Computed values

Compound & System & Method & Remark & Nuclear quadrupole coupling constant C_Q of ¹⁷O [MHz] & EFG asymmetry parameter η \\
\hline
amorphous InGaZnO$_{4}$ & O atom (bonded to 2 In and 1 Ga; 1.57 Å from the defect) at interstitial H (charge -1; as a hydroxyl; nearest metals Ga at 2.3 Å, In at 2.4 Å, Ga at 2.4 Å, Ga at 2.6 Å and In at 3.0 Å) & DFT (r2SCAN) & such values missed their lab check; a learned potential made the glass; metals trap two of the electrons, and in HSE06 such forms are almost never as stable as charge +1; includes a lasting rearrangement of the glass & 4.56 & 0.57 \\